Computed values

Calculations on a surface Ni atom (bonded to 4 Si, and to Cl of the adsorbate; 0.2 Å above the adsorbate-free surface's top heavy atom) beside intact adsorbed GaCl3 on clean NiSi(010) slab (Miller indices referred to the Pnma cell with b shortest) (adsorbate coverage of 0.89 per nm²) with r²SCAN+rVV10 (remark: the thin slab distorts; the surface is metastable, as it has a lower form; partly dissociated, with a bond stretched by over 18%; at best metastable, as a reacted form is lower) yield a shortest bond length Ni-Si of 2.24 Å, a longest bond length Ni-Si of 2.37 Å and a bond length Ni-Cl (to the adsorbate) of 2.34 Å.